Calculated properties

crystal	space group	case	functional	remark	result	expt.
Bi2Sb4Se9	P-1	-	TM	doubtful: it includes the strain energy of another functional's geometry	mixing enthalpy with respect to R$\bar{3}$m Bi$_2$Se$_3$ and R$\bar{3}$m Sb$_2$Se$_3$ -1.108 meV/atom	-
Mg$_2$Zn$_3$Se$_2$Te$_3$	Cm, No. 8	$\mathrm{In_{Zn}}$ (site 1 of 3), 1 out of 9	DFT (r2SCAN)	doubtful: the moment doesn't fit the electron count, so bands are partly filled on this k-mesh	total spin magnetic moment of the cell 0.875 μ_B; maximum atom-resolved spin moment 0.206 μ_B	-
ScAgZn$_4$	P6$_3$mc, No. 186	-	DFT (r2SCAN)	-	volume per atom 15.8 Å3/atom	-
Cs$_2$PdSe$_2$	Pbam, No. 55	-	MACE-MPA-0 (machine-learned potential)	-	bulk modulus B$_0$ 26 GPa	-
CaMgIn(100) surface	Pnma, No. 62	7.7 Å thick film	r2SCAN+SOC	-	theoretical band-gap energy 0.00 eV	-
HfCu$_4$Al	F$\bar{4}$3m, No. 216	neutral $\mathrm{Cu_{Hf}}$, pure-element reservoirs, 48-atom supercell	hybrid DFT (HSE06)	doubtful: it includes the strain energy of another functional's geometry	E$_f$ -0.21 eV	-
Pt$_3$Cu$_2$Al$_3$	P4mm, No. 99	$\mathrm{Au_{Cu}}$ (next to 8 Al and 4 Pt), 1 out of 8	r2SCAN+rVV10	-	substitution energy -0.30 eV	-
CoS$_2$O$_6$F$_2$	P$\bar{3}$, No. 147	nanosheet, 1L	r2SCAN+rVV10	-	mean nearest-neighbour distance 1.524 angstrom; z$_{max}$ − z$_{min}$ of the atomic positions 6.204 angstrom; a 4.925 angstrom	-
Si	P2$_1$/m, No. 11	$\mathrm{C_{Si}}$ (site 6 of 9), 1 out of 36	RS-DDH	-	theoretical largest eigenvalue gap in the neighborhood of the Fermi level 0.861 eV; theoretical E$_{LUMO}$ − E$_{HOMO}$ 0.861 eV	undoped Si (diamond structure, Fd-3m): band gap 1.1 eV (0 K)
Ge2SSe3	Cm	-	SevenNet-l3i5+D3(BJ) (machine-learned potential)	doubtful: it relaxed to a cell whose proportions differ from the given one's by over 8%	formation energy per atom -0.24 eV per atom	-
In$_4$GaNAs$_4$(100) surface	I$\bar{4}$, No. 82	9.1 Å thick film	DFT (r2SCAN)	-	VBM depth below vacuum 5.14 eV	-
Ba2FeBiO6	Fm-3m	(110) surface, 11.7 Å film	DFT (r2SCAN)	not the ground state	γ$_{surf}$ 0.80 J m⁻²	-
Cs$_2$PtBi$_2$	Cmcm, No. 63	-	r2SCAN+rVV10	doubtful: it includes the strain energy of another functional's geometry	formation energy per atom -0.47 eV per atom	-
Al$_2$BP$_2$As	P3m1, No. 156	$\mathrm{Sn_{Al}}$ (site 4 of 4), 1 out of 16	hybrid DFT (HSE06)	doubtful	substitution energy 2.48 eV	-
Zn$_2$GeSiAs$_4$	I$\bar{4}$2m, No. 121	$\mathrm{Ga_{Si}}$, 1 out of 4	PET-OMAD-S (machine-learned potential)	-	substitution energy -0.22 eV	-
TaPt$_3$S$_4$Se$_4$	P3m1, No. 156	$\mathrm{Te_{S}}$ (site 4 of 4), 1 out of 12	HSE12s	-	average DOS within approximately ±0.4 eV of the Fermi level 0.157 states/eV per atom	-